Calculated properties

Calculations on SrCu2In5 (C2/m) with DFT-PBEsol yield a lattice constant a of 11.46 Å, a lattice constant b of 7.769 Å, a lattice constant c of 4.346 Å, a density of 7.309 g/cm³, a mean distance to the nearest neighbour of 2.707 Å and a β of the conventional cell of 112.1 °.
Calculations on Ag2B (Fm-3m) with DFT (r2SCAN) yield a lattice constant a of 5.596 Å, a density of 8.587 g/cm³, a mean distance to the nearest neighbour of 2.423 Å and a mean distance from B to its 8 nearest neighbours of 2.423 Å.
Calculations on Zr2PbGeS6Se2 (Cm) (-0.5% isotropic strain within the (100) plane) with r2SCAN+D3(BJ) yield a lattice constant a of 14.33 Å, a lattice constant b of 3.665 Å, a lattice constant c of 10.76 Å, a density of 4.774 g/cm³, a mean distance to the nearest neighbour of 2.385 Å and a shortest distance from Zr to its first shell of neighbours of 2.612 Å.
Calculations on ZrSc7Sb4 (I-42m) with DFT (r2SCAN) yield a lattice constant a of 5.975 Å, a lattice constant c of 15.60 Å, a density of 5.327 g/cm³ and a mean distance to the nearest neighbour of 2.956 Å.
Calculations on Fe6BGe2 (P-62m) with DFT (r2SCAN) yield a lattice constant a of 6.294 Å, a lattice constant c of 2.984 Å, a density of 7.966 g/cm³, a mean distance to the nearest neighbour of 2.262 Å and a mean distance from Ge to its 9 nearest neighbours of 2.477 Å.
Calculations on hexagonal WC (P-6m2) (+1.6% uniaxial strain along [0001]) with DFT (r2SCAN) yield a lattice constant a of 2.904 Å, a lattice constant c of 2.881 Å, a density of 15.45 g/cm³, a mean distance to the nearest neighbour of 2.211 Å, a shortest distance from W to its first shell of neighbours of 2.211 Å and a longest distance from W to its first shell of neighbours of 2.211 Å. Measurements on unstrained WC (P-6m2) find a density of 15.63 g/cm³ (given as specific gravity). Measurements on unstrained WC (hexagonal, P-6m2) find a = 2.9, c = 2.83 Å.
With DFT (r2SCAN), we obtain for MgZn3S3Se (Amm2) a lattice constant a of 3.905 Å, a lattice constant b of 7.822 Å, a lattice constant c of 11.06 Å, a density of 3.888 g/cm³, a mean distance to the nearest neighbour of 2.358 Å and a shortest distance from Se to its first shell of neighbours of 2.444 Å.
Calculations on Gd3ScO (Pm-3m) (under an applied pressure of 1.5 GPa) with DFT-PBEsol (remark: not the ground state) yield a lattice constant a of 4.793 Å, a density of 8.034 g/cm³, a mean distance to the nearest neighbour of 2.595 Å, a shortest distance from O to its first shell of neighbours of 2.396 Å, a longest distance from O to its first shell of neighbours of 2.396 Å and a change in volume of -2.090 %.
With DFT (r2SCAN), we obtain for Ca2SSe (R-3m) (+0.75% biaxial strain in the (0001) plane) a lattice constant a of 4.147 Å, a lattice constant c of 20.08 Å, a density of 3.184 g/cm³, a mean distance to the nearest neighbour of 2.905 Å, a shortest distance from Ca to its first shell of neighbours of 2.888 Å and a longest distance from Ca to its first shell of neighbours of 2.955 Å.
With DFT (r2SCAN), we obtain for TiV3In2C2 (P3m1) a lattice constant a of 3.025 Å, a lattice constant c of 13.74 Å, a density of 6.927 g/cm³ and a mean distance to the nearest neighbour of 2.264 Å.
With DFT (r2SCAN), we obtain for AuAsO4 (I-4) a lattice constant a of 6.045 Å, a lattice constant c of 4.473 Å, a density of 6.825 g/cm³ and a mean distance to the nearest neighbour of 1.760 Å.
With DFT (r2SCAN), we obtain for ordered GaAs0.5Sb0.5 (P3m1) (uniaxial strain ∥ [11-20]: +1.2%) a lattice constant a of 4.164 Å, a lattice constant c of 13.71 Å, a density of 5.377 g/cm³, a mean distance to the nearest neighbour of 2.525 Å, a shortest distance from Ga to its first shell of neighbours of 2.461 Å and a longest distance from Ga to its first shell of neighbours of 2.668 Å.